Si(100)-(2×1):H,OH with one of each on every dimer and all OH along the same edge of the row, Al atom (bonded to 3 C, and to O of the surface) of intact adsorbed AlEt3, adsorption density 0.85 nm⁻² by PBEsol ΔSCF on r2SCAN+rVV10 geometries (remark: not checked against measurements) -> binding-energy shift of the Al 2p3/2 photoelectron peak relative to the Al site with 3 Al–C bonds in the gas-phase AlEt3 precursor -2.45 eV
Ru(0001)-(2×2) with 0.25 ML of O in hcp sites, O atom (in C5O5W; bonded to C, and to Ru of the surface; one of 2 alike) of reacted W(CO)6 (split into C5O5W (on Ru) and CO (on Ru)), adsorption density 0.99 nm⁻² by r2SCAN+rVV10 (remark: other products may be lower) -> internuclear distance of the oxygen-carbon bond 1.23 Å, oxygen–ruthenium bond distance to the surface 2.13 Å, perpendicular height above the outermost heavy atom of the adsorbate-free substrate 0.9 Å
monoclinic hafnia (P21/c), N_i center, charge 0, spin 1/2, about C1 symmetry, nucleus: Hf with 7 O at 2.07 to 2.30 Å and 1 N at 2.21 Å, 2.21 Å from the atom with the most spin by DFT-HSE06 (remark: the isotropic part lacks core polarization) -> ¹⁷⁷Hf Fermi contact hyperfine interaction -12.0 MHz, ¹⁷⁷Hf anisotropic hyperfine parameter b (A∥ = a + 2b) 0.25 MHz
reactant complex of the gas-phase abstraction Ir(EtCp)(chd) + CH3 → Ir(cyclo[CH2CHCHCHCHCH])(EtCp) + CH4, doublet; chd: 1,3-cyclohexadiene by PBE0-D3(BJ)//ωB97X-D3(BJ) (remark: not checked against measurements) -> enthalpy at 298 K with respect to the infinitely separated reactants -2.4 kJ/mol
Ca–Lu pair (neutral atoms, isolated), lowest state found, E(AB) − E(A) − E(B) by scalar-relativistic MP2 (remark: not checked against measurements) -> V(r = 0.45 Å) 2596.7 eV, V(r = 0.5 Å) 1846.9 eV, V(r = 0.6 Å) 1005.1 eV, V(r = 0.7 Å) 587.1 eV, V(r = 0.8 Å) 351.6 eV, V(r = 0.9 Å) 214.5 eV
InGaZnO4 with an amorphous structure, Zn atom (neighbours O at 1.96, 2.08 and 2.12 Å; H at 1.62 Å; nearest metal Zn at 2.88 Å; 1.62 Å from the defect) at an O vacancy holding one H (charge -1; as H on metal; the missing O was bonded to 1 In, 1 Ga and 1 Zn; nearest metals Ga at 1.4 Å, In at 1.7 Å, Zn at 2.2 Å, Zn at 3.3 Å and In at 3.5 Å) by DFT-r2SCAN (remark: not checked against measurements; a learned potential made the glass; metals trap two of the electrons, and in HSE06 such forms are almost never as stable as charge +1; without the cell's charged background, about 0.2 eV higher per unit of positive charge; with the core hole its sign may differ) -> Zn 1s binding energy shift without final-state effects, relative to the Zn average in the defect-free film 0.46 eV, initial-state Zn 1s core-level binding energy shift relative to the same atom in the defect-free structure 0.56 eV
wurtzite gallium nitride, W_Ga center by r2SCAN with HSE06 band edges (remark: an unsure finite-size correction) -> zero-phonon line for electron capture in charge state +3 1.70 eV, reorganisation energy λ for electron capture by a centre of charge +3 0.50 eV, mean phonon energy Eph for capture of an electron by the +3 charge state 85 meV, S (Huang–Rhys, lower bound) for e⁻ capture at q = +3 5.9, classical barrier for electron capture by multiphonon emission at a center of charge +3 0.73 eV, emission FWHM at 300 K for electron capture in charge state +3 0.50 eV
monoclinic zirconium dioxide (P21/c), S_O center, charge +2, on the O site with 3 Zr at 2.05 to 2.16 Å, atom: O with 1 S at 1.70 Å and 3 Zr at 2.18 to 2.28 Å, 1.7 Å from the defect by HSE06 ΔSCF on r2SCAN geometries (remark: such values missed their lab check) -> O 1s XPS chemical shift vs. the equivalent site in the defect-free crystal 2.62 eV, O 1s core-level binding energy shift relative to the average over O sites in the perfect crystal 2.37 eV
amorphous silicon oxycarbide with 9% C and no H (modelled as Si42C10O64), one H2O molecule by transition-state theory on rev-vdW-DF2 on r2SCAN+rVV10 geometries (remark: not checked against measurements; the glass is a bond-switching model; may hold only below about 10^1 Pa; for the intact gas, which may also react with the glass; uncertain by an order of magnitude or more; a real film may be far more permeable; in some cells the gas only turns or shifts at the saddle, or the top is approximate, as no saddle converged) -> log10 of the permeability coefficient in mol/(m·s·Pa) at infinite dilution and 25 °C, median over 5 simulation cells -19.2
zinc-blende AlP (F-43m), interstitial O by r2SCAN with HSE06 band edges (remark: a further charge may be stable; a lower state may be missing) -> most positive stable charge state 0.00 e, lowest stable charge state -2 e
YAl3N4 (Cm), W on Y's site, an ordered alloy by DD-RSH-CAM -> emission FWHM at 300 K for electron capture in charge state +3 0.66 eV
La-doped tetragonal (P42/nmc) Hf0.5Zr0.5O2 with La on 6.25% of cation sites and compensating vacancies on 1.56% of O sites, film constrained in plane to the (001) net of the polar phase, biaxially strained by -3%, own lowest-energy orientation, alloy modeled by one Hf15Zr15La2O63 SQS by r2SCAN+rVV10 (remark: this method missed its lab check; the tetragonal cell is distorted, and is tetragonal only on average) -> ΔE vs. polar Pca21 film -6.3 meV per formula unit
clean α-Al2O3(0001), C atom (in C6H18N3Zr; bonded to 3 H and N; C-N 1.45 Å) of reacted ZrCp(NMe2)3 (split into C6H18N3Zr (on Al and O) and C5H5 (on Al)), adsorption density 0.73 nm⁻² by PBEsol ΔSCF on r2SCAN+rVV10 geometries (remark: its lab check passed, but had no case like this; other products may be lower) -> C 1s BE (vs. E_vac of the adsorbate-free surface, one-point calibration to experiment) 290.04 eV
gas-phase dissociative electron attachment e⁻ + TiMe3 → TiMe2 + CH3⁻ by PBE0-D3(BJ)//ωB97X-D3(BJ) (remark: not checked against measurements) -> thermodynamic energy threshold E_thr at 0 K 2.74 eV
complex formation step NH3 + [Bi(NH3)5(H2O)2]³⁺ ⇌ [Bi(NH3)6(H2O)]³⁺ + H2O in aqueous medium by ωB97M-V/C-PCM//B3LYP-D4 with no outer waters (remark: the same calculation in ωB97M-V/SMD missed its lab check) -> base-10 logarithm of the binding constant K at 25 °C 1.2
gas-phase electron-impact dissociative ionization e + MoCl5(AsH3) → MoCl4(AsH3)⁺ + Cl + 2e by PBE0-D3(BJ)//ωB97X-D3(BJ) (remark: not checked against measurements) -> thermodynamic energy threshold E_thr at 0 K 10.18 eV
In-Ga-Zn oxide (amorphous, 1:3:6 metal atomic ratio), Zn atom (bonded to 5 O at 1.99 to 2.25 Å), non-defective cell, melt-quench realization 2 by LAK on r2SCAN geometries (remark: such values missed their lab check; a learned potential made the glass) -> ⁶⁷Zn quadrupolar coupling constant C_Q 14.0 MHz
clean RuAl(110), intact adsorbed SiH2Cl2, adsorption density 1.00 nm⁻² by r2SCAN on r2SCAN+rVV10 geometries (remark: at best metastable, as a reacted form is lower) -> work function after adsorption 3.88 eV
N–Ar pair (neutral atoms, isolated), lowest state identified, spin-unrestricted SCF by scalar-relativistic r2SCAN -> ⟨S²⟩ at 0.8 Å 0.75, ⟨S²⟩ at 0.9 Å 0.75, ⟨S²⟩ at 1 Å 0.75, ⟨S²⟩ at 1.1 Å 0.76, ⟨S²⟩ at 1.2 Å 0.76, ⟨S²⟩ at 1.3 Å 0.76
gas-phase dissociative ionization e⁻ + ZrCl3(SMe) → ZrCl2(SMe)⁺ + Cl + 2 e⁻ by PBE0-D3(BJ)//ωB97X-D3(BJ) (remark: not checked against measurements) -> thermodynamic energy threshold E_thr at 0 K 12.14 eV
elementary step AlH(N(CH3)2)* → AlH* + N(CH3)2* over the Al/Ir-terminated IrAl(110) slab by harmonic transition-state theory on RPBE//rev-vdW-DF2 (remark: a bond is so stretched that an adsorbate may be little more than its pieces; the barrier may be far too high, as the path may not begin at the reactant's lowest pose) -> log10(kf/s⁻¹) at 200 °C -6.3, log10(kf/s⁻¹) at 300 °C -3.2, log10(kf/s⁻¹) at 400 °C -1.1
In-Ga-O in the amorphous phase (In:Ga at. ratio 1:5), Ga atom (bonded to 4 O and 1 H; to 5 O without the defect; 1.87 Å from the defect) at an O vacancy holding one H (charge +1; as H on metal; the missing O was bonded to 3 Ga; nearest metals Ga at 1.9 Å, Ga at 2.1 Å, Ga at 2.3 Å, In at 3.0 Å and Ga at 3.4 Å) by DFT-r2SCAN (remark: such values missed their lab check; a learned potential made the glass) -> ⁷¹Ga quadrupole coupling constant (C_Q) -28.2 MHz, electric field gradient asymmetry parameter 0.33
wurtzite Al0.67Sc0.33N with Ti on 8.33% of the cation sites and C on 8.33% of the anion sites, stress-free, one quasi-random Al28Sc16Ti4C4N44 cell by DFT-PBEsol -> static dielectric constant perpendicular to c at fixed strain 11.17, ε33^S (static) 17.05
conversion of adsorbed HCOOH and adsorbed bromine into adsorbed HCOO and adsorbed HBr on Mo(110) by rev-vdW-DF2 (remark: not checked against measurements) -> reaction energy with each species adsorbed separately 1.42 eV
gas-phase dissociative ionization e⁻ + Sn(OH)(Me-amd) → Sn(Me-amd) + OH⁺ + 2 e⁻, Me-amd: N,N'-dimethylacetamidinato by PBE0-D3(BJ)//ωB97X-D3(BJ) (remark: not checked against measurements) -> thermodynamic energy threshold E_thr at 0 K 16.73 eV
gold (Fm-3m), self-supporting film (orientation (111), thickness 1.91 nm), thickness 8 ML, temperature 300 K, current direction [1-21] by DFT-r2SCAN (remark: not checked against measurements) -> Sharvin conductance per width GSh/W at a Fermi-level offset of -0.2 eV 20.1 G₀/nm, Sharvin conductance per width GSh/W at a Fermi-level offset of -0.1 eV 20.2 G₀/nm, Sharvin conductance per width GSh/W at a Fermi-level offset of +0.1 eV 21.1 G₀/nm, Sharvin conductance per width GSh/W at a Fermi-level offset of +0.2 eV 21.3 G₀/nm
substitutional Ir at the Al site 2.1 Å below the Al/Ni-terminated NiAl(110) surface by RPBE on rescaled rev-vdW-DF2 geometries (remark: the same calculation in rev-vdW-DF2 missed its lab check on pure metals) -> ΔE_sub (Ir from Ir(s), Al to Al(s)) 1.23 eV, energy of segregation from the corresponding site 4.2 Å deep to this site (negative if favorable) -0.07 eV
gas-phase reaction AsMe2(NH2) → AsMe2 + NH2 by a collision-limit estimate on ωB97M(2)//PBE0-D3(BJ) (remark: not checked against measurements) -> upper bound on log10(k∞/s⁻¹) at 200 °C -14.6, upper bound on log10(k∞/s⁻¹) at 300 °C -9.0, upper bound on log10(k∞/s⁻¹) at 400 °C -5.0
monoclinic β-Ga2O3 (C2/m) with 4.17% of the Ga atoms replaced by In (1.6×10²¹ cm⁻³), periodic supercell, dopant charge state q = 0, site next to 6 O, undoped r2SCAN cell parameters, site point group m, SOC not included by TASK on r2SCAN geometries (remark: not checked against measurements) -> electron–dopant scattering potential (rms matrix element × cell volume) for states 0.67 Å⁻¹ apart and 1.21 eV from the band edge 4 eV Å³
reaction W(CH2)* → W* + CH2* on Si-terminated tetragonal WSi2(112) by rev-vdW-DF2 -> r(W···C) of the scissile bond in the transition structure 2.37 Å, rigid-slab imaginary frequency at the first-order saddle point, given as a positive number 312 cm^-1, total net Bader charge of the adsorbed species in the TS geometry -0.74 e, ZPE correction to Ea,fwd -0.03 eV
cadmium telluride (F-43m), coherent (111) twin boundary, ortho-twin, ε∥ = −2% (biaxial) by PBEsol on r2SCAN geometries -> electron potential-energy step across the fault, towards the cation face -0.001 eV
interstitial H near the interface of amorphous SiO2 on amorphous InGaZnO4, 4.1 Å into the amorphous SiO2 from interface 2, bonded to 1 O at charge +1, bonded to 1 Si at charge -1 by HISS (remark: one site in one model; one charge is only metastable; the same calculation in HSE06 missed its lab check) -> +1/0 trap level above the valence band edge of amorphous InGaZnO4 5.24 eV